Formula	Space group	Method	Result
trigonal K3Cr(AsO4)2	P-3m1	r2SCAN+U shifted to the HSE06 gap	onset of direct absorption at 1 per μm 4.68 eV; computed onset above band gap 0.40 eV; onset of direct absorption at 10 per μm 4.94 eV; direct absorption at 589 nm 0.00 per μm; efficiency of an ideal solar cell 0.5 μm thick by direct absorption 0.0 %
orthorhombic La2IrB10	Pbam	r²SCAN	mean Bader charge (La) 1.75 e; mean Bader charge (Ir) -0.58 e; mean Bader charge (B) -0.29 e
rhombohedral Sr9As4S15	R3m	r2SCAN+rVV10	nearest neighbours (As–S) 2.27 Å; nearest neighbours (Sr–S) 2.94 Å
monoclinic C24H12Cl4FeO10S8	C2/m	r2SCAN+rVV10	magnetisation 0.065 T; spin polarisation at Fermi level -68 %